Simulation summary

At the DFT (PBEsol) level, a (010)-oriented surface of Sr₂AlGeP in P2₁/m, No. 11 (t_film = 16.9 Å) shows an E_surf of 0.85 J/m². At the DFT (r2SCAN) level, a Hf-on-Sn substitution in Sn₂TiO₄ in P4₂/mbc, No. 135 (1 out of 8) shows a c of 5.948 angstrom, an average distance from the dopant site to its 3 nearest neighbors of 1.955 angstrom and a relative change in volume per atom of -1.615 %. At the DFT (r2SCAN) level, a (100)-oriented surface of PtAuCuIn in I4̄m2, No. 119 (t_film = 8.0 Å) shows a work function φ of 4.42 eV. At the hybrid DFT (HSE06) level, a (110)-oriented surface of Zr₅TiZn₄ in P4/mmm, No. 123 (t_film = 4.6 Å) shows a computed energy band gap of 0.00 eV. At the hybrid DFT (HSE06) level, the (110) surface of K2NaCrH6 in Fm-3m (8.5 Å film) shows a magnetization M of 0.30 μB/atom. At the MACE-MPA-0 (machine-learned potential) level, Pd5O8 in F-43m shows a cell volume per atom of 13.4 Å³/atom. At the PBEsol+DMFT level, Ba2LaRhO6 in Fm-3m shows a computed energy band gap of 0.00 eV. At the PET-OMAD-S (machine-learned potential) level, Ti₂GaSi₃ in Amm2, No. 38 shows a ΔEf of -0.62 eV/atom. According to DFT (LDA), a substitutional Fe dopant in hcp Ru (1 out of 36) (remark: doubtful: it includes the strain energy of another functional's geometry) has a substitution energy E_sub of 0.28 eV. At the hybrid DFT (HSE06) level, Ti₅In₄Al in P4/mmm, No. 123 (remark: doubtful: it includes the strain energy of another functional's geometry) shows a ΔEf of -0.27 eV/atom. At the DFT (PBEsol) level, ScZrRuCo in F4̄3m, No. 216 shows an average DOS within approximately ±0.4 eV of the Fermi level of 0.533 states/eV per atom. According to optB88-vdW, a (101̄0)-oriented surface of Ca₂Cu₄SiGe in P3̄m1, No. 164 (t_film = 7.1 Å) has an average DOS within approximately ±0.2 eV of the Fermi level of 0.323 states/eV per atom. According to DFT (r2SCAN), Na₂LaSbS₄ in P2/m, No. 10 has a cell volume per atom of 24.2 Å³/atom. At the hybrid DFT (HSE06) level, TiV₂NiSi₂ in R3̄m, No. 166 shows a computed energy band gap of 0.00 eV. According to PET-OMat-S (machine-learned potential), a Sb-on-Ge substitution in FeB-type ZrGe (1 out of 16) has a substitution energy E_sub of 0.99 eV. According to DFT (r2SCAN), ScNi₆Si₆ in P3̄1m, No. 162 has a lattice parameter along the a axis of 4.895 angstrom and a c of 7.543 angstrom. According to DFT (r2SCAN), a Sb-on-Sn substitution (site 2 of 2) in CaSn₄Se₅ in Immm, No. 71 (1 out of 12) has a computed energy separation between the highest filled and lowest empty states of 0.000 eV. According to DFT (r2SCAN), a Nb-on-Sn substitution (site 2 of 2) in SnSiGe₂ in Pmc2₁, No. 26 (1 out of 8) has a lattice parameter along the a axis of 4.076 angstrom, a cell length b of 8.287 angstrom, a c of 11.67 angstrom, an average distance from the dopant site to its 4 nearest neighbors of 2.529 angstrom and a relative change in volume per atom of -0.712 %. At the r²SCAN+SOC level, the (100) surface of ScHf2Si2 in P4/mbm (10.5 Å film) (remark: doubtful: it includes the strain energy of another functional's geometry) shows an E_surf of 2.18 J/m². According to TASK, a Bi-on-Te substitution (site 5 of 6) in Cd₅ZnTe₆ in Pm, No. 6 (1 out of 12) has a computed widest band gap in the vicinity of the Fermi level of 1.440 eV and a computed energy separation between the highest filled and lowest empty states of 0.000 eV. At the DFT (PBEsol) level, a (010)-oriented surface of CoFe₂Se₄ in C2/m, No. 12 (t_film = 6.9 Å) shows a magnetization M of 0.41 μB/atom. At the rVV10 level, a neutral Si interstitial in SnSi9 in I-4 (30-atom cell, Sn-rich) (remark: doubtful: it includes the strain energy of another functional's geometry) shows an E_f of 4.00 eV. According to DFT (r2SCAN), Cd₄Hg₃S₆Se in R3m, No. 160 has a lattice parameter along the a axis of 4.198 angstrom and a c of 71.93 angstrom. According to DFT (r2SCAN), a (11-20) film of RbRuF6 (about 8 Å thick, with Br for the outermost F) has an E_vac − E_CBM of 6.17 eV.